Simulation summary

Compound & Symmetry & System & Theory & Remark & Isotropic ¹H hyperfine coupling a [MHz] & Axial ¹H hyperfine coupling b (A∥ = a + 2b) [MHz] & Net spin on the atom (in its Voronoi cell) [electrons] \\
\hline
anatase (O₂Ti) & - & magnesium on the titanium site next to hydrogen at an interstitial site, charge 0, spin 1/2, about Cs symmetry, nucleus: H with 1 O at 0.97 Å, part of the defect, 4.58 Å from the atom with the most spin & r2SCAN on HSE06 geometries & this charge is never the stable one & -0.01 & 0.69 & 0.000 \\
corundum (Al₂O₃) & - & zirconium on the aluminum site next to hydrogen at an interstitial site, charge -1, spin 1/2, about C1 symmetry, nucleus: H with 1 Al at 1.68 Å and 1 Zr at 1.77 Å, part of the defect, 1.77 Å from the atom with the most spin & r2SCAN on HSE06 geometries & - & -20.8 & 7.15 & 0.052 \\
HfO₄Si & #141 & aluminum on the silicon site next to hydrogen at an interstitial site, charge +1, spin 1/2, about C1 symmetry, nucleus: H with 1 O at 0.98 Å and 1 Hf at 2.51 Å, part of the defect, 2.52 Å from the atom with the most spin & PBEsol on HSE06 geometries & - & 0.89 & 2.00 & 0.001 \\